First-principles data

| Crystal | Symmetry | Case | Functional | Remark | Result |
|---|---|---|---|---|---|
| m-hafnium oxide | - | Nb on the Hf site paired with Si on the Hf site, charge 0, spin 1/2, about C1 symmetry, nucleus: Si with 4 O at 1.64 to 1.72 Å, part of the defect, 3.81 Å from the atom with the most spin | PBEsol on HSE06 geometries | the isotropic part lacks core polarization | isotropic hyperfine constant a(²⁹Si) -5.22 MHz; ²⁹Si anisotropic HFCC A_aniso (A∥ = A_iso + 2A_aniso) -0.38 MHz |
| vitreous GeSe | - | one He atom, at one cell's bottleneck, centred 1.94 Å from the nearest atom of the undisturbed glass, closest contact He to Ge 2.47 Å, at the transition state | r2SCAN+rVV10 | a learned potential made the glass | harmonic vibrational frequency of the guest's highest mode with the glass atoms frozen 480 cm-1; 2nd largest harmonic wavenumber of the guest species with the host immobilized 320 cm-1 |
| orthorhombic ordered Mg₀.₅Zn₀.₅O | Pmc2₁ | Ba on the Mg site, an ordered alloy | HSE06 | - | ZPL (e⁻ capture at q = +1) 3.67 eV; Franck-Condon shift d_FC for capture of an electron by a center of charge +1 0.82 eV; average phonon energy ⟨ħω⟩ for electron trapping at a defect of charge +1 50 meV; lower bound on the Huang–Rhys factor S for electron capture in charge state +1 16.5; classical barrier for nonradiative electron capture in the +1 charge state 2.45 eV; PL peak position for radiative electron capture by the +1 charge state 2.84 eV |
| Si₃H₈* → SiH₃SiHSiH₃* + H* on the Si-terminated Mo₃Si(110) surface with 3.7 PF₃/nm² preadsorbed | - | 1.35 nm² cell | r2SCAN+rVV10//rev-vdW-DF2 | not checked against measurements; the layer rearranges into a higher form than its reference, and a lower one may exist | reaction energy at infinite separation of the adsorbed species -0.04 eV |
| breaking in water of the gallium–oxygen bond of Ga(OH)₂(H₂O)-OGa(OH)₂(H₂O), a cluster mimicking Ga₂O₃, by NH₂OH binding through its own oxygen | - | 3 further explicit waters, etchant at 1 mol/L, a path on which the metal first binds the new group | ωB97M-V/SMD//B3LYP-D4 | this method missed its lab check; the change with temperature is unreliable; the metal has fewer neighbors than in many solids, so may react far more easily than its film; the metal may hold too few waters; ωB97M-V's barriers on metals are below measured ones; forms with a further bridge, which can be much lower, were left out | Gibbs free energy barrier at 80 °C (largest rise from the reactants or any preceding minimum) 30.7 kJ mol⁻¹; log10 of the per-bond transition state theory rate in s⁻¹ at 80 °C in 1 M etchant 8.3 |
| interstitial H defect near the a-SiO₂/β-Ga₂O₃ interface with (010) orientation | - | 5.3 Å into the β-Ga2O3 from interface 2, bonded to 1 O at charge +1, bonded to 1 O at charge -1 | TASK | one site in one model; shallow levels aren't counted; the H stays a proton, with its electrons on the stack's own atoms | lowest-formation-energy charge state, E_F at VBM of β-Ga₂O₃ 1 e; most stable charge state q with Fermi level at the conduction-band minimum of β-Ga₂O₃ -1 e |
| amorphous In-Ga-Zn-O (In:Ga:Zn = 1:2:1) | - | O atom (of a hydroxyl; neighbours Ga at 1.89 Å (which has 5 O), Ga at 2.05 Å (5 O); H at 1.001 Å; 1.0 Å from the defect) at interstitial H (charge +1; as a hydroxyl; nearest metals Ga at 2.4 Å, Ga at 2.4 Å, Zn at 2.6 Å, Zn at 2.7 Å and In at 2.8 Å) | HSE06 on r2SCAN geometries | such values missed their lab check; a learned potential made the glass | ¹⁷O QCC (C_Q) 5.06 MHz; η (EFG) 0.75 |
| layer of atomic H on the Ni-terminated δ-Ni2Si(100) surface | - | axes b < a < c, 9.6 H atoms/nm² | BEEF-vdW on rescaled rev-vdW-DF2 geometries | the same calculation in rev-vdW-DF2 missed its lab check on pure metals; the clean slab may be magnetic; metastable, as a structure with two adatoms bonded lies lower | mean E_ads per H vs. ½ H₂(g), negative = exothermic -0.08 eV |
| tetragonal Al₃Hf | I4/mmm | free-standing (112) nanofilm (thickness 2.35 nm), D022 structure, 10 atomic layers | r²SCAN | - | optimized spacing between layers 1 and 2, counted from the top surface 2.327 Å; optimized spacing between layers 2 and 3, counted from the top surface 2.353 Å; optimized spacing between layers 3 and 4, counted from the top surface 2.349 Å |
| freestanding (101)-oriented tetragonal ZrO₂ (P42/nmc) thin film with a thickness of 6 cation layers | - | indexed on a 3.6 × 3.6 × 5.2 Å cell, bare, doped with 1 Sn for Zr per 45 Å² cell, dopants in the middle layers | r2SCAN+rVV10 | not checked against measurements | dopant-induced mean bond-vector change of cation layer 1 (counted from each surface and averaged over both faces) 0.07 Å; dopant-induced mean bond-vector change of cation layer 2 (counted from each surface and averaged over both faces) 0.06 Å; dopant-induced mean bond-vector change of cation layer 3 (counted from each surface and averaged over both faces) 0.09 Å |
| dissociation of adsorbed N₂H₄ into NH₂NH* and H* on Ru(101̄5) bearing 2.2 trimethylenemethane per nm² | - | 1.35 nm² cell, tmm: trimethylenemethane | optB88-vdW//rev-vdW-DF2 | the same calculation in rev-vdW-DF2 missed its lab check on clean surfaces' barriers; the layer has a lower arrangement that the search missed; counts from the reactant's rearranged layer; the search may have missed a lower arrangement of the layer; any barrier to entering the layer is left out | energy of the activated complex relative to the reactant in the gas phase -1.18 eV |
| trigonal yttrium oxyfluoride | - | Bi on the Y site | r²SCAN | - | net atomic charge of Bi from Bader analysis, defect charge state +2 2.59 e; net atomic charge of Bi from Bader analysis, defect charge state +1 2.24 e; net atomic charge of Bi from Bader analysis, defect charge state 0 2.04 e |
| wurtzite gallium nitride | P6₃mc | Ta on the Ga site, charge +1, spin 1/2, about Cs symmetry, nucleus: Ta with 4 N at 1.98 to 2.05 Å, part of the defect and with the most spin | DD-PBE0 on HSE06 geometries | transition-metal guests' couplings missed their lab check; much of the isotropic part may be the PAW potential's error; the PAW potential made test molecules' isotropic parts too large; the orbital term is left out, and may be large; the isotropic part lacks core polarization | ¹⁸¹Ta isotropic hyperfine constant a -371 MHz |
| monoclinic ZrO2 | P21/c | Ti on Zr's site next to interstitial O, charge -1, spin 1/2, about C1 symmetry, nucleus: O with 3 Zr at 2.05 to 2.18 Å, 2.53 Å from the atom with the most spin | HSE06 | this charge is never the stable one | ¹⁷O HFC principal value A_ii (lowest in magnitude) -1.79 MHz; oxygen-17 hyperfine interaction tensor eigenvalue with the middle absolute value -1.88 MHz; ¹⁷O principal hyperfine coupling constant (largest in magnitude) -19.2 MHz; core correction A_1c to the ¹⁷O Fermi-contact hyperfine coupling 4.65 MHz |
| clean Si₀.₅Ge₀.₅(100)-p(2×2) surface with buckled dimers | - | one impact of a neutral 50 eV Ar atom, incident along the normal, aimed at a point 0.1 Å from the middle of the widest gap between the top atoms, on a line that passes 0.51 Å from Ge 2.9 Å below the top and 1.52 Å from Ge 4.3 Å below the top, slab at 0 K | PBEsol on r2SCAN geometries | not checked against measurements; the slab is thin for this impact; not converged with the k-mesh; one trajectory, not a mean | net energy change of the relaxed slab plus any departed species at rest, relative to the pristine slab and the free projectile 6.55 eV |
| AlN(10-10), with one NH2 on each top Al and one H on each top N | - | Cl atom (bonded to Al; accepting 3 H bonds from N; one of 2 alike) of intact adsorbed AlCl3, coverage 1.08 per nm² | HSE06 ΔSCF on r2SCAN+rVV10 geometries | not checked against measurements | Cl 2p3/2 binding energy shift relative to Cl bonded to Al in gas-phase AlCl₃ -4.31 eV |
| cubic ordered Mg₀.₇₅Cd₀.₂₅Te | P4̄3m | Ge on the Cd site, an ordered alloy | HSE06 | - | highest stable charge q 2 e; minimum stable charge q_min 0.00 e |
| corundum (alumina) | - | C on the O site paired with Mg on the Al site, in its lowest form at each charge | r²SCAN | not checked against measurements | minimum principal component of the elastic dipole tensor, charge state +1, Fermi level at the valence band maximum (positive for expansion) 6.1 eV; elastic dipole tensor, middle principal component, q = +1, E_F at VBM, positive if the defect expands the lattice 12.3 eV; largest elastic dipole eigenvalue at charge +1, Fermi energy at the valence-band maximum (positive if the lattice expands) 22.8 eV |
| CH₂N* → HCN* + H* on the Al-terminated D0₂₃ ZrAl₃(110) surface | - | - | r2SCAN+rVV10//rev-vdW-DF2 | the same calculation in rev-vdW-DF2 missed its lab check | activation energy from the adsorbed reactant 1.29 eV |
| α-cristobalite SiO₂(101) slab bearing 4.9 single silanols (≡Si-OH) per square nanometer of surface | - | band of the O-H stretch of hydrogen-bonded OH bonded to Si (one mode per cell) at the reacting site before the step O-HfCl3* + NH3 → O-HfCl2(NH2)* + HCl (earlier: HfCl4 binds at O-H and loses Cl as HCl), 1.6 nm² cell | PBEsol | not checked against measurements; rough, from few k-points | I_IR per cell (in-plane, x + y) 770 km/mol |
| h-boron nitride | P6₃/mmc | C on the B site paired with Si on the B site, at the measured lattice, charge 0, C1 symmetry, atom: the defect's C, with 3 N as neighbours | PBEsol | - | highest single-atom vibrational wavenumber with all other atoms frozen 1262 cm-1 |
| hexagonal tungsten carbide | P6̄m2 | Cl bound to the W vacancy, Cl next to 5 W and 5 C, host C displaced off the lattice sites | r²SCAN | rough, from a coarse k-mesh | defect relaxation volume 5.7 Å³ |
| amorphous In-Ga-Zn oxide (In:Ga:Zn = 10:1:1) | - | O atom (bonded to 3 In and 1 Ga at 1.86 to 2.28 Å), defect-free, quenched sample 7 | HSE06 on r2SCAN geometries | such values missed their lab check; a learned potential made the glass | ¹⁷O QCC (C_Q) -2.41 MHz |
| reaction Rh(cod)(Cp)* → Rh(Cp)* + cod* on Rh(211) precovered with 1.1 (Cp) per nm² | - | 1.78 nm² cell, cod: 1,5-cyclooctadiene | harmonic transition-state theory on optB88-vdW//rev-vdW-DF2 | the same calculation in rev-vdW-DF2 missed its lab check on clean surfaces' barriers; an adsorbate's ring lies on the surface, and has nearly left its metal; DFT didn't follow the whole path; may be too fast, as any rise to the separated fragments isn't counted | log10 of the rate constant of the forward reaction in s⁻¹ at 200 °C 9.5; log10 of the rate constant of the forward reaction in s⁻¹ at 300 °C 10.3; log10 of the rate constant of the forward reaction in s⁻¹ at 400 °C 10.9 |